First-principles data

wurtzite GaN alloyed with Lu at 8.33% of the cation sites, (0001) epitaxial film, +2% biaxial strain, alloy modeled by one Ga44Lu4N48 SQS by r²SCAN+rVV10 => mean Born effective charge of Ga (perpendicular to c) 2.68 e, mean Born effective charge of Ga (along c) 2.79 e, mean Born effective charge of Lu (perpendicular to c) 2.78 e, mean Born effective charge of Lu (along c) 3.30 e, mean Born effective charge of N (perpendicular to c) -2.69 e, mean Born effective charge of N (along c) -2.83 e
clean Si(001)-(2×1) with a subsurface As atom under the reaction site, reaction Si2H6(g) → Si2H5* + H* (dissociative adsorption) at the two atoms of one dimer (bare Si and bare Si), in-plane supercell area 2.36 nm² by r²SCAN+rVV10 => zero-point correction to the activation barrier (from the adsorbed state) -0.02 eV, zero-point correction to the transition-state energy (relative to the separated reactants) 0.00 eV, zero-point correction to the adsorption energy before reaction 0.02 eV, zero-point correction to the reaction energy (from the separated reactants to the product) 0.04 eV
amorphous InGaZnO4, O atom (bonded to 1 In, 1 Ga and 1 Zn; 3.66 Å from the defect) (the lower in coupling of 2 such) at interstitial H (charge +1; as a hydroxyl; nearest metals Ga at 2.5 Å, Zn at 2.5 Å, Zn at 2.7 Å, Ga at 2.7 Å and Ga at 2.8 Å) by HSE06 on r²SCAN geometries (remark: such values missed their lab check; a learned potential made the glass; includes a lasting rearrangement of the glass) => quadrupole coupling C_Q of ¹⁷O 5.46 MHz
wurtzite ZnO with Na on 4.17% of the cation sites and Sc on 4.17% of the cation sites, stress-free, one quasi-random Zn44Na2Sc2O48 cell, single domain by r2SCAN meta-GGA (remark: the same calculation in r2SCAN+rVV10 missed its lab check) => piezoelectric constant d33 14.7 pm/V, piezoelectric constant d31 -6.9 pm/V, piezoelectric constant d15 -12.6 pm/V, piezoelectric constant d33,f of a clamped film (along c) 7.03 pm/V
electron-impact ion-pair formation from gas-phase Mo(NH2)2 yielding Mo(NH2)⁺ and NH2⁻ by PBE0-D3(BJ)//ωB97X-D3(BJ) (remark: not checked against measurements) => thermochemical threshold energy at 0 K 9.76 eV
cubic CoAl (cobalt monoaluminide) (Pm-3m, #221), unsupported (100) film with a thickness of 0.71 nm, made, conduction along [010] at 300 K, 5 layers of atoms, each face ending in aluminum by r²SCAN on rescaled PBEsol geometries (remark: not checked against measurements) => ballistic conductance per width (Fermi level shifted by -0.2 eV) 7.17 G₀/nm, ballistic conductance per width (Fermi level shifted by -0.1 eV) 6.77 G₀/nm, ballistic conductance per width (Fermi level shifted by +0.1 eV) 6.97 G₀/nm, ballistic conductance per width (Fermi level shifted by +0.2 eV) 7.37 G₀/nm
SiO2 layer on Si(001), Si dangling bond (backed by three Si, a model of the Pb1 centre) near the interface, 0.6 Å into the Si from interface 2, total charge 0, reaction: Si-H + HF → Si-F + H2 by r²SCAN+rVV10 + transition-state theory with a kT/h prefactor (remark: one path at one site in one model; the products have a lower arrangement; not checked against measurements) => log10 of the zero-point-corrected reverse rate per second (at 125 °C) -11.8, log10 of the zero-point-corrected reverse rate per second (at 400 °C) -1.5
a 3-atom Pt cluster on Ti(0001), lowest form found, unreacted with the surface by r²SCAN+rVV10 (remark: this method missed its lab check; the slab's magnetism may be an artefact) => binding energy per atom against isolated adatoms (positive if bound) 0.16 eV, energy to detach one atom as an isolated adatom 0.28 eV, energy per atom relative to the bulk metal -1.25 eV, binding energy per atom against free atoms (positive if bound) 7.36 eV